Formula & Space group & System & Method & E_vac − E_F [eV] \\
\hline
Ge2Te3 & P-31m & sheet, 2 layers & r²SCAN+SOC & 5.03 \\
Au2 In1 & - & (101)-oriented film, about 9 Å thick, with Bi for the outermost In & optB88-vdW & 4.13 \\
rhombohedral Mg1 S2 Sc1 (11-20) surface & R-3m & 10.8 Å film & HSEsol & 3.15 \\
orthorhombic Al2 Au1 Mg8 (001) surface & Immm & 7.1 Å film & BEEF-vdW & 4.08 \\